HSE06 predicts that trigonal O2Si (P3221) (under an applied pressure of 9 GPa) has a calculated band gap of 8.28 eV. Measurements on O2Si (α-quartz, P3121) at ambient pressure find a band gap of 8.9 eV. HSE06@PBE gives trigonal BrCl3Mg2 (P3m1) a calculated band gap of 5.78 eV. RPBE predicts that tetragonal O6SnSr2Zr (I4/m) has a mean electron mass of 0.48 electron masses. PBEsol predicts that rhombohedral Cd2SSe (R-3m) (remark: without LO-TO splitting) has a top optical phonon of 218 cm⁻¹. PBE gives monoclinic AlO4Ta (C2/m) (+4.5% uniaxial deformation along [010]) an energy relative to the unstrained cell of 19.28 meV/atom and a uniaxial stress, positive in tension of 11.30 GPa. PBE gives monoclinic NiPt3Si8Ti4 (Pm) a shortest distance from Pt to its first shell of neighbours of 2.413 Å and a longest distance from Pt to its first shell of neighbours of 2.916 Å. TPSS gives rhombohedral C2TaV (R-3m) (+0.75% uniaxial deformation along [0001]) a density of states within about 0.2 eV of the Fermi level of 0.406 states/eV per atom, a mean Fermi velocity of 4.950 10⁵ m/s, an energy relative to the unstrained cell of 0.756 meV/atom and a uniaxial stress, positive in tension of 3.573 GPa. PET-OMat-S (machine-learned potential) gives monoclinic CoGaNb2S2 (Pm) a bulk modulus of 136 GPa.